First-principles data

Within r²SCAN with HSE06 band edges, gallium on the calcium site (GaCa) in Ca₅Ga₆O₁₄ in Cmc2₁, orthorhombic (8b site (0.16, 0.4, 0.5), under growth conditions most favorable to the defect) is found to have a formation energy with Fermi level in mid gap of 0.52 eV. Yttrium-site zirconium (ZrY) in barium yttrium oxide in Pnma, orthorhombic (4c site at fractional coordinates (0.08, 0.25, 0.89), growth optimized for forming this defect) was studied in r²SCAN with HSE06 band edges (remark: further charges may be stable), where its formation energy with Fermi level in mid gap equals -1.11 eV.